Calculations on ordered SnGe1.5Si0.5N4 (space group R3m) (ε_[0001] = +0.75%, uniaxial) with PET-OMat-S (machine-learned potential) yield a ΔE vs. the undeformed cell of 0.699 meV atom⁻¹ and a uniaxial stress (+ tensile, − compressive) of 2.699 GPa. With DFT (PBEsol), we obtain for MgZn5Te6 (space group P3m1) (-1.6% (10-10) biaxial strain) a ΔE vs. the undeformed cell of 4.005 meV atom⁻¹ and an average of the two in-plane principal stresses (tension taken as positive) of -1.411 GPa. With PET-MAD-S 1.6 (machine-learned potential), we obtain for ordered Y2Hf0.5Zr0.5N3 (space group C2/m) (-2.4% (001) biaxial strain) a ΔE vs. the undeformed cell of 19.72 meV atom⁻¹ and an average of the two in-plane principal stresses (tension taken as positive) of -10.01 GPa. With DFT (r2SCAN), we obtain for wurtzite GaN (space group P63mc) (+6.75% shear strain between [1-100] and [11-20]) a ΔE vs. the undeformed cell of 18.60 meV atom⁻¹ and a shear stress of 7.758 GPa. Calculations on 1T-HfSe2 (space group P-3m1) (-1.2% biaxial strain in the (0001) plane) with DFT-LDA yield a ΔE vs. the undeformed cell of 3.473 meV atom⁻¹ and an average of the two in-plane principal stresses (tension taken as positive) of -1.638 GPa. With DFT (PBEsol), we obtain for CsRb3TeHI (space group Imm2) (+1.5% shear deformation between [100] and [010]) a ΔE vs. the undeformed cell of 0.176 meV atom⁻¹ and a shear stress of 0.092 GPa. With r2SCAN+D4, we obtain for Al3P2As (space group I-4m2) (+2% biaxial strain in the (001) plane) a ΔE vs. the undeformed cell of 6.694 meV atom⁻¹ and an average of the two in-plane principal stresses (tension taken as positive) of 2.538 GPa. With GFN1-xTB (tight binding), we obtain for ordered GaP0.5As0.25Sb0.25 (space group P3m1) (ε_[1-100] = +1%, uniaxial) a ΔE vs. the undeformed cell of 0.538 meV atom⁻¹ and a uniaxial stress (+ tensile, − compressive) of 0.764 GPa. Calculations on InTaO4 (space group Cmmm) (+1.5% shear deformation between [010] and [100]) with DFT (PBEsol) yield a ΔE vs. the undeformed cell of 0.229 meV atom⁻¹ and a shear stress of 0.399 GPa. Calculations on ordered In0.4Al0.6As0.4Sb0.6 (space group R3m) (-4.5% (0001) biaxial strain) with optB86b-vdW yield a ΔE vs. the undeformed cell of 44.86 meV atom⁻¹ and an average of the two in-plane principal stresses (tension taken as positive) of -5.726 GPa. With DFT (r2SCAN), we obtain for InGaZnO4 (space group R3m) (-3% (11-20) biaxial strain) a ΔE vs. the undeformed cell of 16.51 meV atom⁻¹ and an average of the two in-plane principal stresses (tension taken as positive) of -7.237 GPa. With rigid-ion Morse (force field), we obtain for Mg2ZnO3 (space group Immm) (ε_[001] = +1.6%, uniaxial) a ΔE vs. the undeformed cell of 1.920 meV atom⁻¹ and a uniaxial stress (+ tensile, − compressive) of 4.057 GPa. With DFT (r2SCAN), we obtain for Ba4Zr3PbO12 (space group Im-3m) (-0.8% uniaxial strain along [111]) a ΔE vs. the undeformed cell of 0.649 meV atom⁻¹ and a uniaxial stress (+ tensile, − compressive) of -1.732 GPa. Calculations on Mo3S3Se2Te (space group P3m1) (ε_[1-100] = -0.8%, uniaxial) with r2SCAN+D3(BJ) yield a ΔE vs. the undeformed cell of 0.709 meV atom⁻¹ and a uniaxial stress (+ tensile, − compressive) of -1.467 GPa. Calculations on BeZn3Te4 (space group P-4m2) (-2.4% biaxial strain in the (100) plane) with DFT-LDA yield a ΔE vs. the undeformed cell of 10.90 meV atom⁻¹ and an average of the two in-plane principal stresses (tension taken as positive) of -2.787 GPa. Calculations on 2H-CuAlO2 (space group P63/mmc) (+1.6% equibiaxial strain in (10-10), other strain components zero) with DFT (PBEsol) yield a ΔE vs. the undeformed cell of 7.211 meV atom⁻¹ and an average of the two in-plane principal stresses (tension taken as positive) of 7.881 GPa. Calculations on CsRbLi2Zn2O4 (space group C222) (-1% uniaxial strain along [001]) with DFT (r2SCAN) yield a ΔE vs. the undeformed cell of 0.541 meV atom⁻¹ and a uniaxial stress (+ tensile, − compressive) of -1.186 GPa. Calculations on 4H-ZnS (space group P63mc) (ε_[0001] = +1%, uniaxial) with vdW-DF yield a ΔE vs. the undeformed cell of 0.786 meV atom⁻¹ and a uniaxial stress (+ tensile, − compressive) of 1.144 GPa. Calculations on cubic MgO2 (-3% equibiaxial strain in (001), other strain components zero) with PET-OMat-S (machine-learned potential) yield a ΔE vs. the undeformed cell of 16.50 meV atom⁻¹ and an average of the two in-plane principal stresses (tension taken as positive) of -10.05 GPa. With GFN1-xTB (tight binding), we obtain for ordered Ge0.5Si4.5C (space group Pmm2) (ε_[100] = +0.8%, uniaxial) a ΔE vs. the undeformed cell of 0.560 meV atom⁻¹ and a uniaxial stress (+ tensile, − compressive) of 1.297 GPa. Calculations on CaScCu2Pb2 (space group P-3m1) (+1.5% biaxial strain in the (0001) plane) with HISS (remark: doubtful) yield a ΔE vs. the undeformed cell of 4.797 meV atom⁻¹. Calculations on Rb2ZrCl2Br4 (space group C2/m) (ε_[010] = +1%, uniaxial) with DFT (r2SCAN) yield a ΔE vs. the undeformed cell of 0.244 meV atom⁻¹ and a uniaxial stress (+ tensile, − compressive) of 0.236 GPa. Calculations on CsRbCaCl4 (space group I4mm) (+2.4% (001) biaxial strain) with DFT-LDA yield a ΔE vs. the undeformed cell of 6.370 meV atom⁻¹ and an average of the two in-plane principal stresses (tension taken as positive) of 1.276 GPa. With DFT (r2SCAN), we obtain for MgCu2SiS4 (space group I-42m) (+2.25% (001) biaxial strain) a ΔE vs. the undeformed cell of 5.606 meV atom⁻¹ and an average of the two in-plane principal stresses (tension taken as positive) of 2.122 GPa.